indium interstitial near the heterointerface of an amorphous HfO2 film on amorphous In3GaZn2O8, 5.3 Å into the amorphous HfO2 from interface 1, bonded to 6 O at charge +3, bonded to 1 Hf + 4 O at charge +1
functional: HSE06
remark: one site in one model; one charge is only metastable; includes a wider rearrangement of the stack; the defect moves or rebonds away from this site; not converged with the cell's size; its depth differs with its charge; this method missed its lab check; includes rebonding
vertical trap level E_T − E_V(a-In3GaZn2O8) for charge +2 → +3: 1.03 eV
E(q = +3, geometry of q = +2) − E(q = +3, relaxed geometry): 1.66 eV
ΔQ (+3/+2): 23.4 amu^½ Å